Computed values

According to PBE, a (111) film of Ni3Fe (about 8 Å thick) (remark: doubtful) has a spin polarization near EF of -66.44 %. At the PBEsol level, the (11-20) face of FeCo₃ (P-6m2, no. 187) (slab thickness = 7.4 Å) (remark: doubtful) shows a spin polarization near EF of -69.86 %. According to PBEsol, the (100) face of PrAu₂Al₂ (P4/nmm, no. 129) (slab thickness = 4.4 Å) has a spin polarization near EF of 65.83 % and a highest spin magnetic moment among all atomic sites of 2.176 μB. According to PBEsol, the (100) face of Fe₄Co (C2/m, no. 12) (slab thickness = 5.7 Å) has a spin polarization near EF of -60.20 % and a highest spin magnetic moment among all atomic sites of 2.811 μB. According to PBEsol, the (110) face of L10 CoPt (slab thickness = 7.5 Å) (remark: doubtful) has a spin polarization near EF of -64.14 %. At the PBE level, CsFeSe₂ (Immm, no. 71) (remark: doubtful: the average over energy may be far from the value at the Fermi level itself, and can even change the other way) shows a spin polarization near EF of 50.90 %. At the PBEsol level, a P dopant on a B site (P_{B}) (10-fold site) in Fe₂Ni₂B₃ (C2/c, no. 15) (16.7% P substitution) shows a spin polarization near EF of -18.95 %, a total magnetic moment per cell of 3.001 μB and a highest spin magnetic moment among all atomic sites of 1.338 μB. At the optB88-vdW level, the (11-20) surface of NiCu (P-6m2) (8.6 Å film) (remark: doubtful) shows a spin polarization near EF of -35.88 %. According to PBE, the (111) face of L12 MnPt₃ (Pm-3m, no. 221) (slab thickness = 4.5 Å) has a spin polarization near EF of -1.91 % and a highest spin magnetic moment among all atomic sites of 4.036 μB. According to PBE, the (110) face of CoAgAl₂ (P4mm, no. 99) (slab thickness = 9.0 Å) (remark: doubtful) has a spin polarization near EF of -26.72 %. According to PBEsol, the (110) surface of CoTi (Pm-3m) (16.6 Å film) has a spin polarization near EF of 10.31 % and a highest spin magnetic moment among all atomic sites of 0.718 μB. At the PBE level, a thin (111)-oriented layer of Fe₃Pt (thickness of about 9 Å, with substitution of the outermost Fe by Ni) (remark: doubtful) shows a spin polarization near EF of -71.70 %. According to PBEsol, a C dopant on a N site (C_{N}) (next to 3 V) in Al₃V₃N₈ (P-6, no. 174) (6.25% C substitution) (remark: doubtful) has a spin polarization near EF of -2.69 %, a total magnetic moment per cell of 0.364 μB and a highest spin magnetic moment among all atomic sites of 0.133 μB. At the LDA level, VPtSi (F-43m) (remark: doubtful: the smearing may have much effect on the result) shows a spin polarization near EF of 62.95 % and a highest spin magnetic moment among all atomic sites of 0.832 μB. According to PBEsol, SrEuSi₄ (I-4m2, no. 119) has a spin polarization near EF of 72.40 % and a highest spin magnetic moment among all atomic sites of 6.473 μB. At the PBEsol level, Sc substituting for Cr in rutile CrO2 (P42/mnm) (1 in 8) (remark: doubtful: the average over energy may be far from the value at the Fermi level itself, and can even change the other way) shows a spin polarization near EF of 95.91 %. At the PBE level, a Mn dopant on a Fe site (Mn_{Fe}) (next to 2 Co, 4 Fe and 6 Ni) in Fe₂CoNi₂ (Cm, no. 8) (7.14% Mn substitution) shows a spin polarization near EF of -50.92 %, a total magnetic moment per cell of 57.61 μB and a highest spin magnetic moment among all atomic sites of 2.970 μB. According to PBE, the (100) face of PtNi₂ (Immm, no. 71) (slab thickness = 4.0 Å) has a spin polarization near EF of -75.56 % and a highest spin magnetic moment among all atomic sites of 0.847 μB.